Simulation summary

Q: What does revPBE give for a (110)-oriented surface of B3 BeTe (13.9 Å thick film)?
A: The ionization energy is 5.23 eV.

Q: What does optB86b-vdW give for a sheet of WMoS2Te2 (+2.4% in-plane biaxial strain)?
A: The ionization energy is 5.32 eV.

Task: estimate the PBE result for the (11-20) surface of ZrSiC2 (R3m) (6.6 Å film).
Answer: ionization energy 3.26 eV

Task: estimate the PBE result for the (11-20) surface of MgAl2N2 (R-3m) (7.6 Å film).
Answer: ionization energy 3.95 eV

Task: estimate the r²SCAN result for the (001) surface of Al4GeO8 (C2/m) (22.8 Å film).
Answer: ionization energy 6.87 eV

Task: estimate the PBE0@PBE result for a (010)-oriented surface of Ta2O5 (Pmmn, No. 59) (19.7 Å thick film).
Answer: ionization energy 7.23 eV

Task: estimate the LDA result for a sheet of Bi2Te3 (R-3m, No. 166) (3 ML).
Answer: ionization energy 5.19 eV
As measured, Bi2Te3 (R-3m) has an ionisation energy of 5.3 eV (photoemission threshold).

Task: estimate the HSE06 result for a (11-20)-oriented surface of Al2O3 (R3m, No. 160) (4.5 Å thick film).
Answer: ionization energy 7.45 eV

Q: What does PBE give for a (001)-oriented surface of scheelite-type AgReO4 (5.8 Å thick film)?
A: The ionization energy is 7.45 eV.

Task: estimate the LDA result for a sheet of SnPt2S2Te3Se (remark: doubtful).
Answer: ionization energy 5.52 eV

Task: estimate the TPSS result for a (110)-oriented surface of Pb2TeS (P4/mmm, No. 123) (6.3 Å thick film).
Answer: ionization energy 4.51 eV

Q: What does HSE06@PBE give for a (010)-oriented surface of CaMgF4 (Cmmm, No. 65) (10.7 Å thick film)?
A: The ionization energy is 9.83 eV.